Calculated properties

We ran PBEsol on HSE06 geometries on the N$_\text{Si}$–B$_\text{Si}$ pair in Si (charge -1, spin 1/2, about C3v symmetry, nucleus: Si with 4 Si at 2.36 to 2.39 Å, 8.16 Å from the atom with the most spin, mean of 6 alike) (remark: sensitive to the k-mesh) and found that its Voronoi atomic spin population ρ is 0.004 electrons.